DFT results

[r2SCAN+D3(BJ)-ATM] Nb4Ru5Zn in P4/mmm, (110) surface, 8.9 Å film: surface energy = 2.32 J m-2
[DFT-PBEsol] TiWCr2N2 in P4mm, tetragonal, (110)-oriented surface, 8.3 Å thick layer: surface energy = 2.10 J m-2
[DFT-r2SCAN] Ca3Ir2B in C2/c, monoclinic, (110)-oriented surface, 12.2 Å thick layer: surface energy = 0.98 J m-2
[DFT-r2SCAN] NaTl2CrCl6 in P-3m1, trigonal, (10-10)-oriented surface, 17.9 Å thick layer: surface energy = 0.10 J m-2
[DFT-HSE06] La3P2 in R-3m, rhombohedral, (11-20)-oriented surface, 8.3 Å thick layer (remark: doubtful: it includes the strain energy of another functional's geometry): surface energy = 0.97 J m-2
[DFT-HSE06] wurtzite cadmium oxide, (10-10)-oriented surface, 12.6 Å thick layer: surface energy = 0.79 J m-2; vs lab value: CdO (Fm-3m): mean surface energy 0.5 J/m² (rough surface enthalpy from heat of dissolution of powder, heat of solution calorimetry)
[MACE-MPA-0 (machine-learned potential)] Ta3MoN4 in P2/m, (110) surface, 7.5 Å film: surface energy = 1.95 J m-2
[HSEsol+SOC] ruthenium dinitride in Pnnm, orthorhombic, (100)-oriented surface, 4.1 Å thick layer (remark: doubtful: it includes the strain energy of another functional's geometry): surface energy = 3.00 J m-2